Computed values

- V3InO6 (#146): HISS volume 11 Å³/atom